the potassium sodium plutonium selenide KNaPuSe$_{3}$ in #11 was studied in r²SCAN+rVV10 shifted to the HSE06 gap, where its computed onset above band gap equals 0.13 eV, its onset of direct absorption at 10 per μm equals 1.34 eV, its direct absorption at 589 nm equals 23 per μm and its efficiency of an ideal solar cell 0.5 μm thick by direct absorption equals 28.4 %.
Sc5Al2Sn in I4/mcm was studied in r2SCAN meta-GGA, where its permittivity at 633 nm (ε1) equals -2.8 and its permittivity at 633 nm (ε2) equals 13.
intermetallic ScAg$_{4}$ in #87 was studied in r2SCAN meta-GGA, where its states at the Fermi level equals 0.36 per eV per atom.
Within r²SCAN+rVV10 shifted to the HSE06 gap, C33H24N4 in P1 is found to have a refractive index at 589 nm (at 20° from b) of 1.99, a refractive index at 589 nm (at 8° from a) of 2.15 and a refractive index at 589 nm (at 20° from c) of 2.42.
intermetallic Pd$_{2}$NiGa in #225 was studied in r2SCAN meta-GGA, where its unscreened plasma energy of free electrons equals 4.48 eV, its sunlight absorbed by an opaque piece equals 40 %, its daylight through a 10 nm film equals 27 % and its mean interband ε2 from 800 to 2500 nm equals 38.
RbLaSeS in #160 was studied in r²SCAN+rVV10, where its field gradient Vzz (Rb) equals -4.10 ×10²¹ V/m², its field gradient's asymmetry (Rb) equals 0.00, its quadrupole coupling size (Rb) equals 13.2 MHz, its highest NQR line (Rb) equals 6.62 MHz, its field gradient Vzz (La) equals 5.51 ×10²¹ V/m² and its field gradient's asymmetry (La) equals 0.00.
Within r2SCAN meta-GGA, intermetallic La$_{8}$Rh$_{3}$Pt$_{2}$ in #12 is found to have a states at the Fermi level per eV per atom of its element (La 5d) of 0.88, a states at the Fermi level per eV per atom of its element (La 4f) of 0.075, a states at the Fermi level per eV per atom of its element (Rh 4d) of 0.13 and a states at the Fermi level per eV per atom of its element (Pt 5d) of 0.083.
Within r²SCAN+U, the aluminum titanium oxide AlTi$_{2}$O$_{4}$ in #82 is found to have a distance to the next valence band of its spin of 0.01 eV.
intermetallic MoCrMn$_{4}$ in #216 was studied in r2SCAN meta-GGA, where its colour CIELAB (L*) equals 80, its colour CIELAB (a*) equals 0.00, its colour CIELAB (b*) equals -1 and its colour CIELAB (C*) equals 1.
Sr2ZnNbO6 in P21/c, #14 was studied in r2SCAN meta-GGA, where its plasma frequency equals 2.07 eV, its rms Fermi velocity equals 2.78 ×10⁵ m/s, its resistivity times mean free path equals 35.4 ×10⁻¹⁶ Ω m², its lowest plasma frequency equals 2.04 eV, its highest plasma frequency equals 2.09 eV and its resistivity times mean free path along best axis equals 34.7 ×10⁻¹⁶ Ω m².
Within r²SCAN+rVV10, the potassium thallium chloride K$_{4}$TlCl$_{5}$ in #87 is found to have a volume of 30.7 Å³ per atom.
the copper zirconium selenide Cu$_{2}$ZrSe$_{3}$ in #12 was studied in r2SCAN meta-GGA, where its electrons per atom (filled shells, Cu 3d) equals 9.7, its band centre from the valence band top (filled shells, Cu 3d) equals -2.40 eV, its electrons per atom (filled shells, Zr 4d) equals 2.8, its electrons per atom (filled shells, Se 4p) equals 4.7 and its band centre from the valence band top (filled shells, Se 4p) equals -3.33 eV.
intermetallic MgNiAu$_{2}$ in #119 was studied in r2SCAN meta-GGA, where its formation energy equals -0.27 eV per atom.
Within r2SCAN meta-GGA, BaSr3Pd2O4F4 in P4mm is found to have a magnetic moment of 0.01 μB per atom.
Within r²SCAN+U shifted to the HSE06 gap, BaMn(SeO$_{4}$)$_{2}$ in #148 is found to have an onset of direct absorption at 1 per μm of 4.89 eV, a computed onset above band gap of 0.91 eV, an onset of direct absorption at 10 per μm of 5.52 eV, a direct absorption at 589 nm of 0.00 per μm and an efficiency of an ideal solar cell 0.5 μm thick by direct absorption of 0.0 %.
Within r2SCAN meta-GGA, PtAgZn4 in C2/m is found to have a bulk modulus of 125 GPa.
La2PBr2 in P-3m1 was studied in r²SCAN+rVV10, where its mean Bader charge (La) equals 1.69 e, its mean Bader charge (P) equals -1.89 e and its mean Bader charge (Br) equals -0.74 e.
intermetallic La$_{2}$PdCu$_{3}$Al$_{4}$ in #115 was studied in r2SCAN meta-GGA, where its resistivity times mean free path along worst axis equals 19.6 ×10⁻¹⁶ Ω m².
Within r2SCAN meta-GGA, the scandium copper germanide ScCu$_{2}$Ge$_{2}$ in #139 is found to have a unscreened plasma energy of free electrons of 4.33 eV, a least unscreened plasma energy over polarisations of 3.87 eV, a lowest plasmon of 16.53 eV, a plasmonic quality −ε1/ε2 at 633 nm of 0.06, a sunlight absorbed by an opaque piece of 44 % and a daylight through a 10 nm film of 25 %.
the lithium neodymium yttrium selenide Li$_{3}$NdY$_{2}$Se$_{6}$ in #12 was studied in r2SCAN meta-GGA, where its electron effective mass equals 0.46 electron masses.
Within r2SCAN meta-GGA, Cr2CAs in R-3m is found to have a mean interband ε2 from 800 to 2500 nm of 29.
Sb$_{2}$Se in #35 was studied in r²SCAN+rVV10, where its nearest neighbours (Sb–Se) equals 2.71 Å and its nearest neighbours (Sb–Sb) equals 2.95 Å.
Measurements on FeNi3 (Pm-3m) find a saturation magnetisation of 1.265 T (300 K). Within r²SCAN + spin-orbit coupling, awaruite (FeNi$_{3}$) is found to have a spin magnetisation of 1.43 T.
intermetallic Pt$_{9}$ZnIn$_{2}$ in #123 was studied in r2SCAN meta-GGA, where its computed band gap with spin-orbit coupling equals 0.00 eV.
RbMn(CO$_{3}$)$_{2}$ in #2 was studied in r²SCAN+U, where its mean Bader charge (Rb) equals 0.90 e, its mean Bader charge (Mn) equals 1.93 e, its mean Bader charge (C) equals 2.37 e and its mean Bader charge (O) equals -1.26 e.
Within r2SCAN meta-GGA, intermetallic HfNbMn in #107 is found to have a resistivity times mean free path along worst axis of 16.3 ×10⁻¹⁶ Ω m².
Within r²SCAN + spin-orbit coupling, C6H6IN in P32 is found to have a r2SCAN gap with the coupling of 3.28 eV.
Bi(TeO3)F in Pca21 was studied in r2SCAN meta-GGA, where its distance to the next valence band equals 0.03 eV.
Within r2SCAN meta-GGA, intermetallic Rh$_{3}$PdIn$_{4}$ in #166 is found to have an interband ε2 (0.5 eV) of 56, an interband ε2 (0.75 eV) of 28, an interband ε2 (1 eV) of 18, an interband ε2 (1.25 eV) of 14, an interband ε2 (1.5 eV) of 14 and an interband ε2 (2 eV) of 12.
Within r2SCAN meta-GGA, BaAgAu2Ga in I-4m2 is found to have a reflectance (450 nm) of 55 %, a reflectance (550 nm) of 64 %, a reflectance (633 nm) of 64 % and a reflectance (650 nm) of 66 %.
the scandium chromium arsenide ScCrAs$_{2}$ in #166 was studied in r2SCAN meta-GGA, where its mean Bader basin volume (Sc) equals 11.0 Å³, its mean Bader basin volume (Cr) equals 11.3 Å³ and its mean Bader basin volume (As) equals 25.8 Å³.
the magnesium beryllium aluminum oxide Mg$_{3}$BeAl$_{8}$O$_{16}$ in #186 was studied in r2SCAN meta-GGA, where its field gradient Vzz (Be) equals -0.32 ×10²¹ V/m², its field gradient's asymmetry (Be) equals 0.00, its quadrupole coupling size (Be) equals 0.405 MHz and its highest NQR line (Be) equals 0.202 MHz.